Calculated properties

isolated system of one neutral fluorine atom and one neutral yttrium atom, lowest electronic state found, classical scattering, repulsive part of the potential, vs. center-of-mass energy by scalar-relativistic Hartree-Fock (remark: not checked against measurements) => momentum-transfer cross section (at 100 eV) 2.77 Å², momentum-transfer cross section (at 300 eV) 1.68 Å², momentum-transfer cross section (at 1000 eV) 0.838 Å², momentum-transfer cross section (at 3000 eV) 0.375 Å²
isolated system of one neutral strontium atom and one neutral lead atom, lowest electronic state found, classical scattering, repulsive part of the potential, vs. center-of-mass energy by scalar-relativistic r2SCAN (remark: not checked against measurements) => momentum-transfer cross section (at 100 eV) 5.79 Å², momentum-transfer cross section (at 300 eV) 3.62 Å², momentum-transfer cross section (at 1000 eV) 2.05 Å², momentum-transfer cross section (at 3000 eV) 1.12 Å²
isolated system of one neutral zirconium atom and one neutral indium atom, lowest electronic state found, classical scattering, repulsive part of the potential, vs. center-of-mass energy by scalar-relativistic Hartree-Fock (remark: not checked against measurements) => momentum-transfer cross section (at 100 eV) 5.34 Å², momentum-transfer cross section (at 300 eV) 3.28 Å², momentum-transfer cross section (at 1000 eV) 1.84 Å², momentum-transfer cross section (at 3000 eV) 0.984 Å²
isolated system of one neutral silicon atom and one neutral argon atom, lowest electronic state found, classical scattering, repulsive part of the potential, vs. center-of-mass energy by scalar-relativistic CCSD(T) (remark: not checked against measurements) => momentum-transfer cross section (at 100 eV) 3.36 Å², momentum-transfer cross section (at 300 eV) 1.77 Å², momentum-transfer cross section (at 1000 eV) 0.766 Å², momentum-transfer cross section (at 3000 eV) 0.323 Å²
isolated system of one neutral barium atom and one neutral tungsten atom, lowest electronic state found, classical scattering, repulsive part of the potential, vs. center-of-mass energy by scalar-relativistic MP2 (remark: not checked against measurements; less sure, as one determinant describes the pair poorly) => momentum-transfer cross section (at 100 eV) 5.75 Å², momentum-transfer cross section (at 300 eV) 3.78 Å²
isolated system of one neutral palladium atom and one neutral iridium atom, lowest electronic state found, classical scattering, repulsive part of the potential, vs. center-of-mass energy by scalar-relativistic MP2 (remark: not checked against measurements) => momentum-transfer cross section (at 100 eV) 5.07 Å²
isolated system of one neutral copper atom and one neutral yttrium atom, lowest electronic state found, classical scattering, repulsive part of the potential, vs. center-of-mass energy by scalar-relativistic ωB97M-V (remark: not checked against measurements) => momentum-transfer cross section (at 100 eV) 3.84 Å², momentum-transfer cross section (at 300 eV) 2.41 Å², momentum-transfer cross section (at 1000 eV) 1.37 Å², momentum-transfer cross section (at 3000 eV) 0.726 Å²
an isolated pair of neutral Sb and Cs atoms, lowest electronic state found, classical scattering by the repulsive part of the potential, by centre-of-mass energy by scalar-relativistic MP2 (remark: not checked against measurements) => momentum-transfer cross section (at 100 eV) 6.29 Å², momentum-transfer cross section (at 300 eV) 3.91 Å², momentum-transfer cross section (at 1000 eV) 2.17 Å², momentum-transfer cross section (at 3000 eV) 1.15 Å²
an isolated pair of neutral Li and Br atoms, lowest electronic state found, classical scattering by the repulsive part of the potential, by centre-of-mass energy by scalar-relativistic r2SCAN (remark: not checked against measurements) => momentum-transfer cross section (at 100 eV) 1.88 Å², momentum-transfer cross section (at 300 eV) 0.939 Å², momentum-transfer cross section (at 1000 eV) 0.376 Å², momentum-transfer cross section (at 3000 eV) 0.138 Å²
isolated system of one neutral indium atom and one neutral cesium atom, lowest electronic state found, classical scattering, repulsive part of the potential, vs. center-of-mass energy by scalar-relativistic MP2 (remark: not checked against measurements) => momentum-transfer cross section (at 100 eV) 5.94 Å², momentum-transfer cross section (at 300 eV) 3.74 Å², momentum-transfer cross section (at 1000 eV) 2.12 Å², momentum-transfer cross section (at 3000 eV) 1.13 Å²
an isolated pair of neutral Nb and Tl atoms, lowest electronic state found, classical scattering by the repulsive part of the potential, by centre-of-mass energy by scalar-relativistic MP2 (remark: not checked against measurements) => momentum-transfer cross section (at 100 eV) 5.62 Å²
an isolated pair of neutral As and Pt atoms, lowest electronic state found, classical scattering by the repulsive part of the potential, by centre-of-mass energy by scalar-relativistic r2SCAN (remark: not checked against measurements) => momentum-transfer cross section (at 100 eV) 4.69 Å², momentum-transfer cross section (at 300 eV) 3.12 Å², momentum-transfer cross section (at 1000 eV) 1.77 Å², momentum-transfer cross section (at 3000 eV) 0.984 Å²
an isolated pair of neutral H and Bi atoms, lowest electronic state found, classical scattering by the repulsive part of the potential, by centre-of-mass energy by scalar-relativistic CCSD(T) (remark: not checked against measurements) => momentum-transfer cross section (at 100 eV) 1.33 Å², momentum-transfer cross section (at 300 eV) 0.647 Å², momentum-transfer cross section (at 1000 eV) 0.250 Å², momentum-transfer cross section (at 3000 eV) 0.0907 Å²
isolated system of one neutral hydrogen atom and one neutral ruthenium atom, lowest electronic state found, classical scattering, repulsive part of the potential, vs. center-of-mass energy by scalar-relativistic r2SCAN (remark: not checked against measurements) => momentum-transfer cross section (at 100 eV) 1.05 Å², momentum-transfer cross section (at 300 eV) 0.512 Å², momentum-transfer cross section (at 1000 eV) 0.179 Å², momentum-transfer cross section (at 3000 eV) 0.0567 Å²
isolated system of one neutral lithium atom and one neutral gold atom, lowest electronic state found, classical scattering, repulsive part of the potential, vs. center-of-mass energy by scalar-relativistic r2SCAN (remark: not checked against measurements) => momentum-transfer cross section (at 100 eV) 2.21 Å², momentum-transfer cross section (at 300 eV) 1.19 Å², momentum-transfer cross section (at 1000 eV) 0.543 Å², momentum-transfer cross section (at 3000 eV) 0.230 Å²
isolated system of one neutral sodium atom and one neutral rubidium atom, lowest electronic state found, classical scattering, repulsive part of the potential, vs. center-of-mass energy by scalar-relativistic MP2 (remark: not checked against measurements) => momentum-transfer cross section (at 100 eV) 3.44 Å², momentum-transfer cross section (at 300 eV) 1.88 Å², momentum-transfer cross section (at 1000 eV) 0.925 Å², momentum-transfer cross section (at 3000 eV) 0.416 Å²
isolated system of one neutral beryllium atom and one neutral manganese atom, lowest electronic state found, classical scattering, repulsive part of the potential, vs. center-of-mass energy by scalar-relativistic LDA (remark: not checked against measurements) => momentum-transfer cross section (at 100 eV) 1.64 Å², momentum-transfer cross section (at 300 eV) 0.879 Å², momentum-transfer cross section (at 1000 eV) 0.364 Å², momentum-transfer cross section (at 3000 eV) 0.143 Å²
isolated system of one neutral argon atom and one neutral ruthenium atom, lowest electronic state found, classical scattering, repulsive part of the potential, vs. center-of-mass energy by scalar-relativistic Hartree-Fock (remark: not checked against measurements) => momentum-transfer cross section (at 100 eV) 4.00 Å², momentum-transfer cross section (at 300 eV) 2.42 Å², momentum-transfer cross section (at 1000 eV) 1.28 Å², momentum-transfer cross section (at 3000 eV) 0.621 Å²
isolated system of one neutral zinc atom and one neutral mercury atom, lowest electronic state found, classical scattering, repulsive part of the potential, vs. center-of-mass energy by scalar-relativistic MP2 (remark: not checked against measurements) => momentum-transfer cross section (at 100 eV) 4.78 Å², momentum-transfer cross section (at 300 eV) 3.07 Å²
isolated system of one neutral scandium atom and one neutral molybdenum atom, lowest electronic state found, classical scattering, repulsive part of the potential, vs. center-of-mass energy by scalar-relativistic LDA (remark: not checked against measurements) => momentum-transfer cross section (at 100 eV) 3.73 Å², momentum-transfer cross section (at 300 eV) 2.38 Å², momentum-transfer cross section (at 1000 eV) 1.31 Å², momentum-transfer cross section (at 3000 eV) 0.650 Å²
isolated system of one neutral carbon atom and one neutral gallium atom, lowest electronic state found, classical scattering, repulsive part of the potential, vs. center-of-mass energy by scalar-relativistic LDA (remark: not checked against measurements) => momentum-transfer cross section (at 100 eV) 2.08 Å², momentum-transfer cross section (at 300 eV) 1.15 Å², momentum-transfer cross section (at 1000 eV) 0.544 Å², momentum-transfer cross section (at 3000 eV) 0.226 Å²
isolated system of one neutral yttrium atom and one neutral lutetium atom, lowest electronic state found, classical scattering, repulsive part of the potential, vs. center-of-mass energy by scalar-relativistic ωB97M-V (remark: not checked against measurements) => momentum-transfer cross section (at 100 eV) 5.01 Å², momentum-transfer cross section (at 300 eV) 3.20 Å², momentum-transfer cross section (at 1000 eV) 1.82 Å², momentum-transfer cross section (at 3000 eV) 1.01 Å²
an isolated pair of neutral Si and Sr atoms, lowest electronic state found, classical scattering by the repulsive part of the potential, by centre-of-mass energy by scalar-relativistic Hartree-Fock (remark: not checked against measurements) => momentum-transfer cross section (at 100 eV) 4.08 Å², momentum-transfer cross section (at 300 eV) 2.28 Å², momentum-transfer cross section (at 1000 eV) 1.07 Å², momentum-transfer cross section (at 3000 eV) 0.500 Å²
isolated system of one neutral rubidium atom and one neutral rhenium atom, lowest electronic state found, classical scattering, repulsive part of the potential, vs. center-of-mass energy by scalar-relativistic LDA (remark: not checked against measurements) => momentum-transfer cross section (at 100 eV) 4.99 Å², momentum-transfer cross section (at 300 eV) 3.23 Å², momentum-transfer cross section (at 1000 eV) 1.84 Å², momentum-transfer cross section (at 3000 eV) 1.02 Å²